DFT (LDA) run on ThSi2-type YSi2 (I41/amd), Cd substituting for Si, 1 in 20 (remark: doubtful: it includes the strain energy of another functional's geometry) finished: energy of substitution = 0.2 eV
r2SCAN+D3(BJ)-ATM run on HfTiN (No. 156), substitutional S impurity at the N site, 1/9 substitution finished: energy of substitution = 1.3 eV
DFT-r2SCAN run on Ba4PBiO (No. 107), substitutional Sb impurity at the Bi site, 1/5 substitution finished: energy of substitution = -0.3 eV
AM05 run on Ba3NiO4 (No. 167), substitutional S impurity at the O site (next to 6 Ba), 1/16 substitution (remark: doubtful: it includes the strain energy of another functional's geometry) finished: energy of substitution = 2.4 eV
DFT-HSE06 run on MgSc3Ir2 (P4/mmm), Ca substituting for Mg, 1 in 4 finished: energy of substitution = 0.8 eV
MACE-MPA-0 (machine-learned potential) run on NiAs-type aluminum arsenide (No. 194), substitutional Pb impurity at the Al site, 1/18 substitution finished: energy of substitution = 1.5 eV
PET-MAD-S 1.6 (machine-learned potential) run on Ti2AlC MAX phase (P63/mmc), Ge substituting for C, 1 in 8 finished: energy of substitution = 4.2 eV
AM05 run on MnAu2Ga (No. 225), substitutional Cd impurity at the Ga site, 1/8 substitution (remark: doubtful: it includes the strain energy of another functional's geometry) finished: energy of substitution = 0.1 eV
AM05 run on B11 TiAu (No. 129), substitutional Re impurity at the Ti site, 1/16 substitution (remark: doubtful: it includes the strain energy of another functional's geometry) finished: energy of substitution = 1.6 eV
DFT-HSE06 run on Mg2RuGa3 (R-3m), Al substituting for Ga, 1 in 12 finished: energy of substitution = -0.1 eV
DFT-r2SCAN run on Hf3ZrO (No. 1), substitutional P impurity at the O site (next to 5 Hf and 1 Zr), 1/6 substitution (remark: doubtful) finished: energy of substitution = 4.4 eV
r2SCAN+rVV10 run on magnesium pyrosulfate (No. 2), substitutional vanadium impurity at the S site (4-fold site), 1/8 substitution finished: energy of substitution = -1.1 eV
rVV10 run on Bi2Sb4Se3Te6 (No. 156), substitutional Pb impurity at the Bi site (next to 6 Te), 1/6 substitution finished: energy of substitution = 0.2 eV
DFT-HSE06 run on Cu3NbSeTe3 (No. 160), substitutional Sb impurity at the Se site, 1/4 substitution (remark: doubtful: it includes the strain energy of another functional's geometry) finished: energy of substitution = 2.3 eV
DFT (LDA) run on Sc6P2Te3S (No. 2), substitutional N impurity at the P site, 1/6 substitution (remark: doubtful: it includes the strain energy of another functional's geometry) finished: energy of substitution = -0.2 eV
MACE-MPA-0 (machine-learned potential) run on copper selenate (No. 15), substitutional Te impurity at the Se site, 1/6 substitution finished: energy of substitution = -0.5 eV
DFT (LDA) run on SrCaPb (No. 62), substitutional Ga impurity at the Pb site, 1/8 substitution (remark: doubtful: it includes the strain energy of another functional's geometry) finished: energy of substitution = 1.3 eV
DFT-r2SCAN run on Ta5Mo (C2/m), Hf substituting for Ta (site 3 of 3), 1 in 20 finished: energy of substitution = 0.4 eV
r2SCAN+rVV10 run on silicon diselenide (No. 14), substitutional Cr impurity at the Si site (site 1 of 2), 1/8 substitution (remark: doubtful: it includes the strain energy of another functional's geometry) finished: energy of substitution = 0.7 eV
DFT-r2SCAN run on MnFe3 (No. 194), substitutional Ru impurity at the Fe site, 1/18 substitution (remark: doubtful: the cells may differ in a second way, such as a distortion that only some of them made, so their differences needn't come from the stated change) finished: energy of substitution = 0.0 eV
DFT-r2SCAN run on BaBi2Al2O7 (No. 155), substitutional Ge impurity at the Bi site, 1/8 substitution finished: energy of substitution = -0.2 eV
PET-MAD-S 1.6 (machine-learned potential) run on ScRhGaAl4 (No. 123), substitutional Zn impurity at the Al site, 1/16 substitution finished: energy of substitution = 0.2 eV
DFT-r2SCAN run on Nb4VC5 (No. 12), substitutional B impurity at the C site (next to 4 Nb and 2 V), 1/15 substitution finished: energy of substitution = 0.1 eV
PET-OMat-S (machine-learned potential) run on Ti4AuGa3 (No. 123), substitutional Sn impurity at the Ga site (site 2 of 2), 1/12 substitution finished: energy of substitution = 0.6 eV